Computed values

HfO2(-111) (monoclinic, hydroxylated, 2.3 terminal OH nm⁻² + 2.3 bridging OH nm⁻²), C atom (in C8H10O2Ru; bonded to O and Ru; one of 2 alike) of the adsorbed product of the step Ru(dmbd)(CO)3 → Ru(dmbd)(CO)2* + CO (dmbd = 2,3-dimethylbutadiene), coverage 0.76 per nm² by HSE06 ΔSCF on r²SCAN+rVV10 geometries (remark: not checked against measurements; the product may have lower forms) => core-level C 1s binding-energy shift (relative to C bonded to O and Ru in gaseous Ru(dmbd)(CO)3) -1.06 eV
bare 4H-SiC(11-20), C atom (in C2H5; bonded to 2 H and C, and to Si of the surface) of reacted ZnEt2 (split into C2H5Zn (on C and Si) and C2H5 (on Si)), coverage 0.93 per nm² by r²SCAN ΔSCF on r²SCAN+rVV10 geometries (remark: not checked against measurements; other products may be lower) => C 1s chemical shift relative to C bonded to 2 H, C and Zn in gas-phase Zn(C2H5)2 -0.45 eV, C 1s CLS initial-state part vs C with 2 H, C and Zn neighbours in gaseous DEZn 1.00 eV, final-state (screening) part of the C 1s shift (relative to C bonded to 2 H, C and Zn in gaseous ZnEt2) -1.45 eV
H-terminated Si0.5Ge0.5(100)-(2×1) (one H per dimer atom), C atom (in C4H12NSi; bonded to 3 H and C; one of 2 alike) of the adsorbed product of the step Si-H* + SiH2(NEt2)2 → Si-SiH2(NEt2)* + HNEt2, coverage 0.82 per nm² by HSE06 ΔSCF on r²SCAN+rVV10 geometries (remark: not checked against measurements; one random arrangement of the alloy; the product may have lower forms) => core-level C 1s binding-energy shift relative to C bonded to 3 H and C in gaseous SiH2(NEt2)2 -0.80 eV
hydroxylated monoclinic ZrO2 (-111) facet with 4.5 μ-OH groups per nm², C atom (bonded to 3 H and C; C-C 1.53 Å; one of 2 alike) of intact adsorbed GaEt3, coverage 0.75 per nm² by r²SCAN ΔSCF on r²SCAN+rVV10 geometries (remark: not checked against measurements; a bond of the surface opens) => C 1s core-level shift with respect to C bound to 3 H and one C in gas-phase triethylgallium -1.28 eV, initial-state part of the C 1s shift (relative to C bonded to 3 H and C in gaseous GaEt3) -0.24 eV, C 1s CLS, final-state part, vs. C bonded to 3 H and C in GaEt3(g) -1.04 eV
gaseous carbon dioxide (CO2), C atom (bonded to 2 O), isolated molecule by all-electron r²SCAN ΔSCF on r²SCAN+rVV10 geometries => C 1s BE shift from C with 4 bonded H neighbors in CH4 vapor 6.70 eV
hydroxylated β-Ga2O3(010), with 5.8 terminal OH and 5.8 bridging OH per nm², C atom (in CHO2; bonded to H and 2 O) of reacted HCOOH (split into CHO2 (on Ga) and H (on O)), coverage 0.73 per nm² by r²SCAN ΔSCF on r²SCAN+rVV10 geometries (remark: not checked against measurements; other products may be lower; less sure, as electrons probably drifted into a level that the hole pulls down) => C 1s XPS peak shift on the binding-energy scale (zero at C bonded to H and 2 O in gas-phase HCOOH) -1.95 eV, final-state effect on the C 1s BE shift, referenced to C bonded to H and 2 O in the gas-phase HCOOH molecule -1.86 eV
(0001) face of ruthenium with 25% of its hcp hollows filled by oxygen in a 2×2 superstructure, C atom (bonded to 2 H, N and C) of intact adsorbed HNEtMe, coverage 0.99 per nm² by PBEsol ΔSCF on r²SCAN+rVV10 geometries (remark: not checked against measurements) => core-level C 1s binding-energy shift (relative to C bonded to 2 H, N and C in gaseous HNEtMe, after adding the adsorbate-free surface's work function) -0.69 eV
TiO2(101) (anatase, clean surface), C atom (bonded to 3 H and Si; one of 3 alike) of intact adsorbed SiMe3(NMe2), coverage 0.86 per nm² by HSE06 ΔSCF on r²SCAN+rVV10 geometries (remark: not checked against measurements) => C 1s core-electron binding energy (CEBE) relative to that of C with 3 H and one Si as bonded neighbours in the free Me3SiNMe2 molecule 0.19 eV
GaN(0001) with three OH and one H2O per four outermost Ga atoms, one on each, C atom (in C3H9Si; bonded to 3 H and Si; one of 3 alike) of reacted SiMe3Cl (split into C3H10OSi (with OH from the slab, with no bond to the surface) and Cl (on Ga)), coverage 0.95 per nm² by PBEsol ΔSCF on r²SCAN+rVV10 geometries (remark: not checked against measurements; the slab has an unscreened polarization field; the surface is metastable, as it has a lower form; other products may be lower) => ΔBE(C 1s) vs. C bonded to 3 H and 1 Si in Me3SiCl(g) -1.00 eV
0.25 ML O(fcc)/Ir(111)-(2×2), C atom (bonded to 2 H and O, and to Ir of the surface) of intact adsorbed HCHO, coverage 0.98 per nm² by RPBE ΔSCF on r²SCAN+rVV10 geometries (remark: not checked against measurements; at best metastable, as a reacted form is lower) => C 1s CLS (reference: C bonded to 2 H and O in HCHO gas, WF of the adsorbate-free surface added) -4.66 eV
adsorbate-free Ta(110), C atom (bonded to H and 2 C, and to 2 Ta of the surface; C-C 1.50 Å, C-surface Ta 2.37 to 2.45 Å) of intact adsorbed pyridine, coverage 0.81 per nm² by RPBE ΔSCF on r²SCAN+rVV10 geometries (remark: not checked against measurements) => core-level C 1s binding-energy shift (relative to C bonded to H and 2 C in gaseous pyridine, 1.39 and 1.39 Å from its heavy neighbours, after adding the adsorbate-free surface's work function) -1.75 eV
adsorbate-free In2O3(111) in the bixbyite structure, C atom (bonded to N and 2 C) of intact adsorbed aniline, coverage 0.56 per nm² by r²SCAN ΔSCF on r²SCAN+rVV10 geometries (remark: not checked against measurements) => C 1s XPS chemical shift with respect to aniline in the gas phase (C bonded to N and 2 C) 0.43 eV, initial-state part of the C 1s shift (relative to C bonded to N and 2 C in gaseous aniline) 1.78 eV, final-state (screening) part of the C 1s shift (relative to C bonded to N and 2 C in gaseous aniline) -1.35 eV
(10-10) surface of β-Si3N4 with NH2 and NH coverages of 4.5 and 4.5 nm⁻², C atom (bonded to 2 H, C and Zn; one of 2 alike) of intact adsorbed ZnEt2, coverage 0.76 per nm² by r²SCAN ΔSCF on r²SCAN+rVV10 geometries (remark: not checked against measurements) => C 1s chemical shift relative to C bonded to 2 H, C and Zn in gas-phase Zn(C2H5)2 -1.80 eV, C 1s CLS initial-state part vs C with 2 H, C and Zn neighbours in gaseous DEZn -0.70 eV, final-state (screening) part of the C 1s shift (relative to C bonded to 2 H, C and Zn in gaseous ZnEt2) -1.10 eV
OH-terminated α-cristobalite SiO2(101) bearing 4.9 single Si–OH groups per square nanometer, C atom (in C10H10LaO3; bonded to H and 2 C; C-C 1.38 to 1.49 Å) of the adsorbed product of the step O-La(C5H5)2* + O3 → O-La(C5H5)(C5H5O3)* (earlier: LaCp3 binds at O-H and loses Cp as CpH), coverage 0.61 per nm² by r²SCAN ΔSCF on r²SCAN+rVV10 geometries (remark: not checked against measurements; the product may have lower forms; less sure, as electrons probably drifted into a level that the hole pulls down) => core-level C 1s binding-energy shift (relative to C bonded to H, 2 C and La in gaseous LaCp3) -1.01 eV, final-state (screening) part of the C 1s shift (relative to C bonded to H, 2 C and La in gaseous LaCp3) -0.73 eV
bare W(110), C atom (in C8H23N4Ti; bonded to 2 H and N, and to 3 W of the surface; one of 2 alike) of reacted Ti(NMe2)4 (split into C8H23N4Ti (on W) and H (on W)), coverage 0.88 per nm² by PBEsol ΔSCF on r²SCAN+rVV10 geometries (remark: not checked against measurements; other products may be lower) => core-level C 1s binding-energy shift (relative to C bonded to 3 H and N in gaseous Ti(NMe2)4, a mean over 8 such atoms, after adding the adsorbate-free surface's work function) -0.34 eV
bare NiAl (110) substrate, C atom (bonded to 3 H and N; one of 8 alike) of intact adsorbed Zr(NMe2)4, coverage 1.08 per nm² by RPBE ΔSCF on r²SCAN+rVV10 geometries (remark: not checked against measurements) => core-level C 1s binding-energy shift (relative to C bonded to 3 H and N in gaseous Zr(NMe2)4, a mean over 8 such atoms, after adding the adsorbate-free surface's work function) -0.87 eV
adsorbate-free Co(0001), C atom (bonded to 2 H and C, and to 2 Co of the surface; one of 2 alike) of intact adsorbed C2H4, coverage 1.19 per nm² by RPBE ΔSCF on r²SCAN+rVV10 geometries (remark: not checked against measurements) => C 1s binding energy shift with respect to C bound to 2 H and another C in gaseous C2H4 (adsorbate-free surface's work function added) -1.87 eV
bare Mo(110), C atom (bonded to 3 H and N; one of 6 alike) of intact adsorbed Al(NMe2)3, coverage 0.89 per nm² by RPBE ΔSCF on r²SCAN+rVV10 geometries (remark: not checked against measurements) => core-level C 1s binding-energy shift (relative to C bonded to 3 H and N in gaseous Al(NMe2)3, after adding the adsorbate-free surface's work function) -0.91 eV
pristine (0001) facet of hexagonal-phase La2O3, C atom (bonded to H, O and 2 C) of intact adsorbed iPrOH, coverage 0.83 per nm² by HSE06 ΔSCF on r²SCAN+rVV10 geometries (remark: not checked against measurements; a little less sure, as it converged slowly) => core-level shift of C 1s relative to C bonded to H, O and 2 C in gaseous iPrOH -1.11 eV
amorphous Al2O3 with 7.2 F per nm², C atom (bonded to H and 2 C) of intact adsorbed hexafluoroacetylacetone (enol), coverage 0.90 per nm² by PBEsol ΔSCF on r²SCAN+rVV10 geometries (remark: not checked against measurements; one small patch, and a learned potential made the glass; the surface is metastable, as it has a lower form; less sure, as electrons probably drifted into a level that the hole pulls down) => C 1s XPS chemical shift with respect to gaseous hfacH (C bonded to H and 2 C) 0.04 eV
adsorbate-free Pt(111), C atom (in C6H5CoO; bonded to H, 2 C and Co; one of 5 alike) of the adsorbed product of the step CoCp(CO)2 → Co(C5H5)(CO)* + CO*, coverage 0.94 per nm² by PBEsol ΔSCF on r²SCAN+rVV10 geometries (remark: not checked against measurements; not fully relaxed in its magnetic state; the product may have lower forms) => core-level C 1s binding-energy shift (relative to C bonded to H, 2 C and Co in gaseous CoCp(CO)2, after adding the adsorbate-free surface's work function) -1.04 eV
SiO2/4H-SiC(11-20) structure after nitridation, C atom (bonded to 1 C at 1.63 Å and 3 Si at 1.91 to 1.95 Å; bonded to the added C; 3.6 Å into the 4H-SiC from the interface) at C on Si's site (charge 0; 2.3 Å into the 4H-SiC from the interface) in a stack by r²SCAN ΔSCF on HSE06 geometries (remark: atoms' shifts narrowly missed their lab check; one small model of the interface) => C 1s core-level shift relative to the same atom in the defect-free structure 0.69 eV
adsorbate-free Cu(100), C atom (bonded to 3 C) of intact adsorbed Ru(EtCp)2, coverage 0.99 per nm² by RPBE ΔSCF on r²SCAN+rVV10 geometries (remark: not checked against measurements; partly dissociated, with a bond stretched by over 18%) => core-level C 1s binding-energy shift (relative to C bonded to 3 C and Ru in gaseous Ru(EtCp)2, after adding the adsorbate-free surface's work function) -1.01 eV
amorphous InGaZnO4 with 6.9 OH groups/nm², C atom (bonded to 2 H and 2 C) of intact adsorbed (3-dimethylaminopropyl)dimethylindium, coverage 0.86 per nm² by HSE06 ΔSCF on r²SCAN+rVV10 geometries (remark: not checked against measurements; one small patch, and a learned potential made the glass; the surface is metastable, as it has a lower form; partly dissociated, with a bond stretched by over 18%; a bond of the surface opens) => core-level C 1s binding-energy shift (relative to C bonded to 2 H and 2 C in gaseous InMe2(dmp)) -0.79 eV
bare Cu2O(111), C atom (bonded to O and 2 C; one of 2 alike) of intact adsorbed acetylacetone (enol), coverage 0.81 per nm² by r²SCAN ΔSCF on r²SCAN+rVV10 geometries (remark: not checked against measurements; another termination may be more stable; the surface is metastable, as it has a lower form; includes a rearrangement of the slab; less sure, as electrons probably drifted into a level that the hole pulls down) => ΔEB(C 1s) relative to C bonded to O and 2 C in the free Hacac molecule, C–O 1.25 Å, C–C 1.43–1.50 Å -1.28 eV, final-state (screening) part of the C 1s shift (relative to C bonded to O and 2 C in gaseous Hacac, C-O 1.25 Å, C-C 1.43 to 1.50 Å) -2.77 eV
AlN(10-10), with one NH2 on each top Al and one H on each top N, C atom (in C9H17N2Zr; bonded to H, 2 C and Zr; one of 5 alike) of the adsorbed product of the step N-H* + ZrCp(NMe2)3 → N-Zr(C5H5)(NMe2)2* + HNMe2, coverage 1.08 per nm² by r²SCAN ΔSCF on r²SCAN+rVV10 geometries (remark: not checked against measurements; the product may have lower forms) => C 1s BE shift referenced to C bonded to H, 2 C and Zr in gas-phase ZrCp(NMe2)3 -1.35 eV, initial-state part of the C 1s shift (relative to C bonded to H, 2 C and Zr in gaseous ZrCp(NMe2)3) -0.50 eV, final-state (screening) part of the C 1s shift (relative to C bonded to H, 2 C and Zr in gaseous ZrCp(NMe2)3) -0.85 eV
adsorbate-free Ge(100) with buckled Ge-Ge dimers in a p(2×2) arrangement, C atom (bonded to 2 F and C, and to Ge of the surface; C-F 1.36 to 1.37 Å, C-C 1.50 Å, C-surface Ge 2.03 Å) of intact adsorbed hexafluorobutadiene, coverage 0.78 per nm² by r²SCAN ΔSCF on r²SCAN+rVV10 geometries (remark: not checked against measurements) => chemical shift ΔEb of the carbon 1s binding energy relative to carbon bonded to 2 fluorine atoms and to carbon in C4F6 vapour -2.63 eV, C 1s chemical shift in the initial-state approximation, referenced to carbon bonded to 2 F and one C in the free C4F6 molecule -0.40 eV, C 1s final-state shift vs. C with 2 F and one C as nearest neighbors in C4F6 vapor -2.23 eV
clean C54-TiSi2(001) slab, C atom (in C3H9Si; bonded to 3 H and Si, and to Ti of the surface) of reacted SiMe3(OMe) (split into C3H9Si (on Si and Ti) and CH3O (on Ti)), coverage 0.64 per nm² by RPBE ΔSCF on r²SCAN+rVV10 geometries (remark: not checked against measurements; the thin slab distorts; the surface is metastable, as it has a lower form; other products may be lower) => core-level C 1s binding-energy shift (relative to C bonded to 3 H and Si in gaseous SiMe3(OMe), after adding the adsorbate-free surface's work function) -1.65 eV
gaseous 1,3-cyclohexadiene (chd), C atom (bonded to H and 2 C; C-C 1.34 to 1.50 Å; one of 2 alike), isolated molecule by CCSD(T) with a fixed core hole on r²SCAN+rVV10 geometries => C 1s BE shift from C with 4 bonded H neighbors in CH4 vapor -0.78 eV
hydroxylated wurtzite ZnO(0001) (5.6 bridging OH/nm²), C atom (bonded to H and 2 C; one of 3 alike) of intact adsorbed pyridine, coverage 0.92 per nm² by PBEsol ΔSCF on r²SCAN+rVV10 geometries (remark: not checked against measurements; the slab has an unscreened polarization field; a bond of the surface opens; less sure, as electrons probably drifted into a level that the hole pulls down) => C 1s XPS binding-energy shift relative to C bonded to H and 2 C in pyridine vapour, averaged over 3 such atoms -1.42 eV
bare Al(111), C atom (bonded to H and 2 C; one of 2 alike) of intact adsorbed CoCp(CO)2, coverage 0.91 per nm² by PBEsol ΔSCF on r²SCAN+rVV10 geometries (remark: not checked against measurements; partly dissociated, with a bond stretched by over 18%) => core-level C 1s binding-energy shift (relative to C bonded to H, 2 C and Co in gaseous CoCp(CO)2, after adding the adsorbate-free surface's work function) -3.02 eV
bare GaAs(110), C atom (bonded to H, 2 C and Mg; one of 7 alike) of intact adsorbed MgCp2, coverage 0.74 per nm² by HSE06 ΔSCF on r²SCAN+rVV10 geometries (remark: not checked against measurements; partly dissociated, with a bond stretched by over 18%) => C 1s binding energy shift relative to C bonded to H, 2 C and Mg in gas-phase MgCp2 -0.99 eV